a substrate-free Hf0.5Zr0.5O2 film 6 cation layers thick, cut parallel to the (001) plane of the antipolar Pbca crystal (indexed with a 10.0 × 5.2 × 5.1 Å unit cell, Hf and Zr alternating plane by plane, unpassivated faces, 1 Sr at Hf sites plus 1 vacant O site per 53 Å² cell, dopants in the outermost cation layer) was studied in r2SCAN+rVV10 (remark: not checked against measurements), where its mean doping-induced bond-vector change in cation layer 1 from the dopant-side face equals 0.74 Å, its mean doping-induced bond-vector change in cation layer 2 from the dopant-side face equals 0.30 Å, its mean doping-induced bond-vector change in cation layer 3 from the dopant-side face equals 0.08 Å, its mean doping-induced bond-vector change in cation layer 4 from the dopant-side face equals 0.04 Å, its mean doping-induced bond-vector change in cation layer 5 from the dopant-side face equals 0.02 Å and its mean doping-induced bond-vector change in cation layer 6 from the dopant-side face equals 0.02 Å.

an m-HfO2 (-111) slab in vacuum (P21/c, 6 cation layers) (unpassivated slab, 1 Al in place of Hf and 1 interstitial H per 44 Å² in-plane cell, dopants in the second cation plane from the surface) was studied in r2SCAN+rVV10 (remark: not checked against measurements), where its mean doping-induced bond-vector change in cation layer 1 from the dopant-side face equals 0.12 Å, its mean doping-induced bond-vector change in cation layer 2 from the dopant-side face equals 0.22 Å, its mean doping-induced bond-vector change in cation layer 3 from the dopant-side face equals 0.06 Å, its mean doping-induced bond-vector change in cation layer 4 from the dopant-side face equals 0.03 Å, its mean doping-induced bond-vector change in cation layer 5 from the dopant-side face equals 0.01 Å and its mean doping-induced bond-vector change in cation layer 6 from the dopant-side face equals 0.01 Å.

Within r2SCAN+rVV10, a substrate-free HfO2 film 6 cation layers thick, cut parallel to the (101) plane of the tetragonal P42/nmc crystal (3.6 × 3.6 × 5.2 Å cell setting, bare surfaces, 2 Hf replaced by Sm in the 2nd cation layer and 1 O removed from the slab per 45 Å² cell) (remark: not checked against measurements; the doped film is only metastable) is found to have a mean doping-induced bond-vector change in cation layer 1 from the dopant-side face of 0.52 Å, a mean doping-induced bond-vector change in cation layer 2 from the dopant-side face of 0.37 Å, a mean doping-induced bond-vector change in cation layer 3 from the dopant-side face of 0.15 Å, a mean doping-induced bond-vector change in cation layer 4 from the dopant-side face of 0.07 Å, a mean doping-induced bond-vector change in cation layer 5 from the dopant-side face of 0.04 Å and a mean doping-induced bond-vector change in cation layer 6 from the dopant-side face of 0.02 Å.

Within r2SCAN+rVV10, an m-HfO2 (001) slab in vacuum (P21/c, 6 cation layers) (2×1 cell, bare faces, 1 barium in place of hafnium and 1 oxygen vacancy per 53 Å² cell, dopants in the first cation layer from the surface) (remark: not checked against measurements; includes a lasting rearrangement of the host) is found to have a mean doping-induced bond-vector change in cation layer 1 from the dopant-side face of 0.73 Å, a mean doping-induced bond-vector change in cation layer 2 from the dopant-side face of 0.18 Å, a mean doping-induced bond-vector change in cation layer 3 from the dopant-side face of 0.07 Å, a mean doping-induced bond-vector change in cation layer 4 from the dopant-side face of 0.03 Å, a mean doping-induced bond-vector change in cation layer 5 from the dopant-side face of 0.02 Å and a mean doping-induced bond-vector change in cation layer 6 from the dopant-side face of 0.01 Å.

a free-standing TiO2(110) thin film (rutile, P42/mnm, 6 cation layers) (2×1 cell, bare, 1 Hf_Ti per 38 Å² cell, dopants in the outermost cation layer) was studied in r2SCAN+rVV10 (remark: not checked against measurements), where its mean doping-induced bond-vector change in cation layer 1 from the dopant-side face equals 0.07 Å, its mean doping-induced bond-vector change in cation layer 2 from the dopant-side face equals 0.01 Å, its mean doping-induced bond-vector change in cation layer 3 from the dopant-side face equals 0.00 Å, its mean doping-induced bond-vector change in cation layer 4 from the dopant-side face equals 0.00 Å, its mean doping-induced bond-vector change in cation layer 5 from the dopant-side face equals 0.00 Å and its mean doping-induced bond-vector change in cation layer 6 from the dopant-side face equals 0.00 Å.

a freestanding AlN thin film with (0001) orientation and 7 cation layers derived from the wurtzite structure (P63mc) (2×2 periodicity with 3 × (OH⁻ on the positive-polarization face + H⁺ on the negative-polarization face), Lu_Al doping of 1 per 33 Å² cell in the outermost cation layer at the negative-polarization face) was studied in r2SCAN+rVV10 (remark: not checked against measurements), where its mean change on doping in the bond vectors of cation layer 1, counted from the polarization's positive face equals 0.00 Å, its mean change on doping in the bond vectors of cation layer 2, counted from the polarization's positive face equals 0.00 Å, its mean change on doping in the bond vectors of cation layer 3, counted from the polarization's positive face equals 0.00 Å, its mean change on doping in the bond vectors of cation layer 4, counted from the polarization's positive face equals 0.01 Å, its mean change on doping in the bond vectors of cation layer 5, counted from the polarization's positive face equals 0.02 Å and its mean change on doping in the bond vectors of cation layer 6, counted from the polarization's positive face equals 0.05 Å.

an m-Hf0.5Zr0.5O2 (-111) slab in vacuum (P21/c, 6 cation layers) (alternate Hf and Zr planes, 2×1 cell, no passivation, 2 La for Hf and 1 V_O per 88 Å² of cell area, dopants in the innermost layers) was studied in r2SCAN+rVV10 (remark: not checked against measurements), where its dopant-induced mean bond-vector change of cation layer 1 (counted from each surface and averaged over both faces) equals 0.01 Å, its dopant-induced mean bond-vector change of cation layer 2 (counted from each surface and averaged over both faces) equals 0.06 Å and its dopant-induced mean bond-vector change of cation layer 3 (counted from each surface and averaged over both faces) equals 0.21 Å.